First-principles data

NaRe8Te8Se8Cl31 (P1) by HSE06+D3 => density ρ 4.82 g/cm3
Ti3BO (Cmcm) by r2SCAN => density ρ 4.90 g/cm3, decomposition energy ΔEd (compound minus competing phases) 72 meV per atom, atomization energy per atom 6.11 eV atom⁻¹, N(EF) 0.43 per eV per atom
magnesium monosulfide (P4, #75) by r2SCAN => density ρ 2.59 g/cm3, decomposition energy ΔEd (compound minus competing phases) 32 meV per atom, atomization energy per atom 3.98 eV atom⁻¹ [experimental value: MgS (Fm-3m): cohesive energy 185 kcal/mol, or 4.01 eV per atom (298 K); MgS (cubic, Fm-3m): density 2.68 g/cm³ (theoretical density)]
Sr13Nd3Al8Ta8O48 (P1) by r2SCAN => density ρ 7.03 g/cm3, decomposition energy ΔEd (compound minus competing phases) 57 meV per atom
MnRh2B (Pnma) by r2SCAN => density ρ 9.29 g/cm3, atomization energy per atom 5.50 eV atom⁻¹, N(EF) 0.367 per eV per atom
Ag7MnGaSn3Te4Se8 (P1, #1) by r2SCAN+rVV10 => density ρ 5.87 g/cm3, decomposition energy ΔEd (compound minus competing phases) 67 meV per atom, atomization energy per atom 3.23 eV atom⁻¹
Ca2Bi2O7 (Pnma, #62) by r2SCAN => density ρ 6.53 g/cm3, decomposition energy ΔEd (compound minus competing phases) -23 meV per atom, atomization energy per atom 4.47 eV atom⁻¹
Sr4Bi2O (I4/mmm, #139) by SCAN => density ρ 5.98 g/cm3
K2LiPtF5 (P4/mmm, #123) by r2SCAN+rVV10 => density ρ 4.97 g/cm3, atomization energy per atom 4.07 eV atom⁻¹
SrHfTeO6 (P312, #149) by r2SCAN => density ρ 6.12 g/cm3, decomposition energy ΔEd (compound minus competing phases) 14 meV per atom, atomization energy per atom 5.61 eV atom⁻¹
Ti4Ru7As6 (Im-3m, #229) by revTPSS => density ρ 8.98 g/cm3, N(EF) 0.65 per eV per atom
WFeSi (Pnma) by r2SCAN => density ρ 11.53 g/cm3, decomposition energy ΔEd (compound minus competing phases) 94 meV per atom, atomization energy per atom 5.93 eV atom⁻¹, N(EF) 0.68 per eV per atom
Mo3GaSi5 (Pnma, #62) by r2SCAN => density ρ 6.40 g/cm3, decomposition energy ΔEd (compound minus competing phases) 51 meV per atom, atomization energy per atom 5.15 eV atom⁻¹, N(EF) 0.22 per eV per atom
Ba4TiTe2O12 (R-3m, #166) by r2SCAN => density ρ 5.72 g/cm3, atomization energy per atom 5.11 eV atom⁻¹
NaBa2OsO6 (Fm-3m) by r2SCAN => density ρ 6.84 g/cm3, decomposition energy ΔEd (compound minus competing phases) -81 meV per atom, atomization energy per atom 5.22 eV atom⁻¹
ternary skutterudite Rh2Ge3Se3 by r2SCAN+rVV10 => density ρ 7.00 g/cm3, decomposition energy ΔEd (compound minus competing phases) -49 meV per atom, atomization energy per atom 4.55 eV atom⁻¹ [experimental value: RhGe1.5Se1.5 (alloy, skutterudite-type, ordered anions, R-3): density 7.03 g/cm³ (298 K, X-ray density)]
Cd3TeSe2 (P3m1) by r2SCAN+rVV10 => density ρ 5.67 g/cm3, decomposition energy ΔEd (compound minus competing phases) 17 meV per atom, atomization energy per atom 2.61 eV atom⁻¹
calcium tetrafluoroborate (Pnma, #62) by r2SCAN => density ρ 2.56 g/cm3, decomposition energy ΔEd (compound minus competing phases) 11 meV per atom, atomization energy per atom 5.40 eV atom⁻¹
Ti3Si5O16 (P1, #1) by r2SCANh => density ρ 3.20 g/cm3
Ba6Mg19Al4 (R3m) by r2SCAN => density ρ 2.81 g/cm3, decomposition energy ΔEd (compound minus competing phases) -1 meV per atom, atomization energy per atom 2.17 eV atom⁻¹, N(EF) 0.41 per eV per atom
Li2MnTiO4 (P4122, #91) by r2SCAN+U => density ρ 3.91 g/cm3
Sc2NiAs (Amm2, #38) by r2SCAN => density ρ 5.26 g/cm3, decomposition energy ΔEd (compound minus competing phases) 36 meV per atom, atomization energy per atom 4.89 eV atom⁻¹, N(EF) 0.44 per eV per atom
Na2Ba(O2)(SO4) (Cmc21, #36) by r2SCAN+rVV10 => density ρ 3.68 g/cm3, decomposition energy ΔEd (compound minus competing phases) 77 meV per atom, atomization energy per atom 4.45 eV atom⁻¹
Mn6Ni16Si7 (Fm-3m, #225) by r2SCAN => density ρ 7.22 g/cm3, decomposition energy ΔEd (compound minus competing phases) -41 meV per atom, atomization energy per atom 4.88 eV atom⁻¹, N(EF) 0.56 per eV per atom
LiAlV4O8 (I-4, #82) by r2SCAN+U => density ρ 4.29 g/cm3, decomposition energy ΔEd (compound minus competing phases) 13 meV per atom
LiGdMg10Se12 (P3m1) by r2SCAN => density ρ 4.46 g/cm3, decomposition energy ΔEd (compound minus competing phases) 183 meV per atom
LiY8Cu3P4O8 (Aem2, #39) by r2SCAN => density ρ 5.25 g/cm3, decomposition energy ΔEd (compound minus competing phases) 35 meV per atom, atomization energy per atom 6.05 eV atom⁻¹
CaTa4C5 (R-3m, #166) by PBEsol => density ρ 11.70 g/cm3, decomposition energy ΔEd (compound minus competing phases) 86 meV per atom, N(EF) 0.21 per eV per atom
Co21Cu6Al23Si4 (P-43m, #215) by r2SCAN => density ρ 6.23 g/cm3, decomposition energy ΔEd (compound minus competing phases) 46 meV per atom, atomization energy per atom 4.58 eV atom⁻¹, N(EF) 0.35 per eV per atom
Cu2Au3 (P4132, #213) by r2SCAN => density ρ 15.69 g/cm3, decomposition energy ΔEd (compound minus competing phases) 30 meV per atom, atomization energy per atom 3.63 eV atom⁻¹, N(EF) 0.36 per eV per atom
RbCu2TaSe4 (I-4m2, #119) by r2SCAN+rVV10 => density ρ 5.11 g/cm3, decomposition energy ΔEd (compound minus competing phases) 39 meV per atom, atomization energy per atom 4.35 eV atom⁻¹
BaLaZr3Ru2SnSe (P4/nmm) by r2SCAN => density ρ 6.84 g/cm3, decomposition energy ΔEd (compound minus competing phases) 35 meV per atom, atomization energy per atom 5.65 eV atom⁻¹, N(EF) 0.26 per eV per atom